eta-manganese(II) nitride / PBEsol (remark: not the ground state) / energy of formation: -0.29 eV per atom [experimental value: formation enthalpy = -191.63 kJ/mol (298 K)]
WPt2, (010)-cut slab, ca. 8 Å thick, outermost platinum exchanged for gold / HSE06 / theoretical band gap: 0.00 eV
monoclinic Sb6S2Se2Te5 in C2/m, No. 12, 2D sheet, 1L / r2SCAN+D3(BJ) / energy of formation: -0.13 eV per atom
Sr2AlGeAs in P21/m, (010) surface, 12.8 Å film / HISS / theoretical smallest direct gap: 0.804 eV
rhombohedral Co3CSn in R-3m, No. 166 / PET-OMat-S (machine-learned potential) / volume: 11.3 Å³ per atom
monoclinic Ba6NO3F2 in C2/m, No. 12 / SevenNet-0 (machine-learned potential) / lowest optical phonon at the zone centre (negative if imaginary): 49.42 cm⁻¹
orthorhombic SrCuBi in Cmcm, No. 63 / r2SCAN+D3(BJ)-ATM / volume: 27.2 Å³ per atom
AgAt in F-43m, (110) surface, 7.0 Å film / HISS / theoretical band gap: 2.66 eV
rhombohedral AgCu2Sn4 in R-3m, No. 166, (10-11) facet, 3.7 Å thick / PBEsol / work function: 4.37 eV
orthorhombic RuCo4Ni in Amm2, No. 38, (010) facet, 5.0 Å thick / PBEsol / density of states within about 0.2 eV of the Fermi level: 1.475 states/eV per atom / spin polarisation near the Fermi level: -34.47 % / largest spin moment on one atom: 1.947 μB
rhombohedral Cd5HgSe6 in R3, No. 146, Sb substitutional on Se (SbSe) (site 3 of 4), 1/12 substitution / PBEsol / substitution energy: 2.16 eV
tetragonal CoPtPdNi in I-4m2, No. 119, (100) facet, 3.8 Å thick / vdW-DF-cx / net moment: 0.85 μB per atom
Ca2AlGaAs2O2 in Cm / HSE06 / mean distance from Al to its nearest neighbour: 1.748 Å / mean distance from Ga to its nearest neighbour: 1.869 Å
orthorhombic SnCSi6 in I212121, No. 24 / r2SCAN / volume: 18.4 Å³ per atom
Ti7Nb3 in C2/m, (110) surface, 13.0 Å film / HSEsol / theoretical band gap: 0.00 eV [experimental value: bulk Ti7Nb3 (phase not stated): band gap = 0 eV (a metal, no gap)]
Ba4SrAu5 in P4/mmm / HSE06 / density of states within about 0.4 eV of the Fermi level: 0.648 states/eV per atom
monoclinic La4Se3SO4 in Cm, No. 8 / r2SCAN (remark: doubtful) / hole mass (harmonic mean over directions): 0.641 m_e
hexagonal LaRhGe in P63/mmc, No. 194, (11-20) facet, 8.5 Å thick / HSE06 / theoretical band gap: 0.00 eV
Cs2NiPdC4N4Br2 in I4/mmm / LAK / net moment: 0.14 μB per atom
Ru5Pt3Al8 in Pm-3m / HSE06 / theoretical band gap: 0.00 eV
CdZn4Se2Te3 in Cm, (010) surface, 4.2 Å film / r2SCAN / ionization potential: 5.77 eV
Y3PdAl5 in P-62m / MACE-MPA-0 (machine-learned potential) / shear modulus (Hill average): 54.20 GPa / Young's modulus (Hill average): 133.6 GPa / elastic constant C11: 136.1 GPa / elastic constant C12: 45.64 GPa / elastic constant C13: 58.11 GPa / elastic constant C33: 155.4 GPa
tetragonal La5PtZn4 in P4/mmm, No. 123, (101) facet, 14.5 Å thick / r2SCAN+SOC (remark: doubtful: it includes the strain energy of another functional's geometry) / surface energy: 0.92 J/m²
rhombohedral Ti2Nb2C3N in R-3m, No. 166, (11-20) facet, 7.7 Å thick / vdW-DF3-opt2 / theoretical band gap: 0.00 eV
orthorhombic titanium trisulfide (TiS3) in Cmcm, No. 63, 2D sheet, 1L / MACE-MPA-0+D3(BJ) (machine-learned potential) / energy of formation: -1.07 eV per atom
trigonal TaWMo3N5 in P3m1, No. 156 / SCAN+rVV10 / density of states within about 0.4 eV of the Fermi level: 0.467 states/eV per atom
SrMnNiAs2 in I-4m2 / PBEsol / density of states within about 0.2 eV of the Fermi level: 0.603 states/eV per atom / spin polarisation near the Fermi level: 37.71 % / shear modulus (Hill average): 29.55 GPa / Young's modulus (Hill average): 77.49 GPa / elastic constant C11: 127.0 GPa / elastic constant C12: 41.89 GPa
Y2ZrSb3 in I4/mmm, (001) surface, 9.0 Å film / HSE06 / work function: 3.43 eV
NaCl-type AsIn, Br on the As site, 1 in 16 / PBEsol (remark: doubtful) / substitution energy: -1.60 eV
tetragonal Ca2Ag4Zn3Al in P-4m2, No. 115 / mTASK (remark: doubtful) / density of states within about 0.4 eV of the Fermi level: 0.346 states/eV per atom
orthorhombic InGa2As2Sb in Imm2, No. 44, (100) facet, 8.4 Å thick / PBEsol / theoretical smallest direct gap: 0.964 eV
orthorhombic TlTaSe3 in Pnma, No. 62, (001) facet, 22.1 Å thick / HISS / ionization potential: 5.77 eV